Simulation summary

Task: estimate the HSE06 result for the (100) face of ThCr2Si2-type TbIr2Si2 (8.1 Å film).
Answer: electronic DOS in a window of about ±0.2 eV centered on the Fermi energy 0.405 states/eV per atom, spin polarisation in the vicinity of the Fermi level 8.20 % and maximum atom-resolved spin moment 6.115 μB

Task: estimate the LDA result for Sc4Au2HgAl (space group C2/m).
Answer: electronic DOS in a window of about ±0.4 eV centered on the Fermi energy 0.837 states/eV per atom

Q: What does r²SCAN+D3(BJ)-ATM give for an atomically thin sheet of OsO2Cl2 (space group I4/mmm) (3 layers) (remark: doubtful)?
A: The work function Φ is 7.04 eV.

Task: estimate the BEEF-vdW result for a neutral Rh vacancy in YRhPt (space group Imma) (36-atom cell, from the pure elements) (remark: doubtful: it includes the strain energy of another functional's geometry).
Answer: defect formation enthalpy ΔHf 1.80 eV